DFT results

We ran r2SCAN on SiO2: α-quartz with 2 O and 2 H added, structure e7dce9 and found that its relative energy (starting structure = 0) is -0.12 eV. When InP: InP with 1 P, 1 Si, 1 Zn and 1 H added, and 2 In removed, structure af2189 is calculated with our DFT code (PBEsol), the relative energy (starting structure = 0) is -0.47 eV. When Si: the Si(001) surface with 1 B, 1 Cl and 2 H added, structure 3719a4 is calculated with our DFT code (PBEsol), the relative energy (starting structure = 0) is 0.24 eV. When Rb2NaInF6:Cr³⁺ at 2.5 GPa is calculated with VASP and PySCF (embedded CASSCF), the ⁴A_2 → ⁴T_2 absorption energy is 1.760 eV, the Stokes shift of the ⁴T_2 emission is 0.325 eV and the emission photon energy is 1.435 eV.